Computed values

Compound & System & Method & Remark & Mean distance from P to 3 P neighbours (for one of the defect's two P, 64-site cell, one k-point) [Å] & Mean distance from P to 2 P neighbours (for the other of the defect's two P, 64-site cell, one k-point) [Å] & Total spin moment m$_{spin}$ [μ_B] \\
\hline
zinc-blende InP & P–P defect pair (P$_\text{In}$–P$_\text{In}$), charge -2, C1 symmetry & DFT-r2SCAN & further local modes may be missing & 2.179 & 2.190 & 0 \\